First-principles data

| Compound | Space group | Functional | Result |
|---|---|---|---|
| HfTi₂O₃N₂ | Cmcm | an independent-particle absorption spectrum (r²SCAN, shifted to HSE06's gap) | optical birefringence at 589 nm 0.450; refractive index at 589 nm 2.62; theoretical absorption onset relative to the band gap 0.43 eV |
| Ca₃AsCl₃ | I4₁32 | an independent-particle absorption spectrum (r²SCAN, shifted to HSE06's gap) | optical birefringence at 589 nm 0.000 |